{"formula": "the gas-phase dissociative ionization e⁻ + TaFCl → TaF + Cl⁺ + 2 e⁻", "xc": "B2GP-PLYP-D3(BJ)//ωB97X-D3(BJ)", "remark": "not checked against measurements; a ground state's spin is unsure; spin-contaminated", "thermochemical threshold energy at 0 K [eV]": 17.94}